At the DFT (r2SCAN) level, Pt6AlSi2 (P-62m) shows a formation enthalpy of -0.7 eV per atom.
According to DFT (r2SCAN), the (11-21) surface of hexagonal AlLaNi (P-62m, #189) (NM calculation) has a surface formation energy of 1.1 J/m2.
According to the study of adsorption in HSE06 (starting from r2SCAN+rVV10's structures), the (001) surface of InTh5Te4 (P2/m) (remark: on one of two sides that nearly tie) has a carbon adsorption energy calculated with the HSE06 hybrid functional of 3.05 eV.
At the r2SCAN+rVV10 level, monoclinic Mo₁₂O₄₇SeZr₆ (Cm, #8) shows a shear modulus of elasticity of 20 GPa and an E-modulus of 48 GPa.
At the DFT (r2SCAN) level, Dy3Sc2Ga3O12 (P1) shows an Eb (hydrogenic donor) of 27.05 meV, a hydrogenic donor radius of 11.7 angstrom and a static relative permittivity εr screening a point charge of 22.3.
According to r2SCAN+U, monoclinic Ca₂Co₃O₈ (P2/c, #13) has a formation energy of a surface O vacancy of 0.25 eV.
According to DFT (r2SCAN), rhombohedral Al₃Ni₄Ta (R-3m, #166) has a volume of 13 Å³/atom.
According to DFT (r2SCAN), orthorhombic GaPdRh (Pnma, #62) has a magnetization M of 0.0 Bohr magnetons per atom.
At the DFT (r2SCAN) level, HfOS (P4/nmm) shows a K0 of 187 GPa.
According to hybrid DFT (HSE06), Ba2AlPS2 (Pnma) has a volume of 27 Å³/atom.
At the r2SCAN+rVV10 level, monoclinic Nb₂S₄SeSn (P2₁/c, #14) shows a formation enthalpy of -1.0 eV per atom.
According to DFT (r2SCAN), the (001) surface of orthorhombic BiMg₅Pd₅Rh (Pmmm, #47) (remark: on (001), S next to Pd, H to Mg and Pd) has a final-state energy for H₂S dissociation onto adjacent sites (r2SCAN) of -0.18 eV.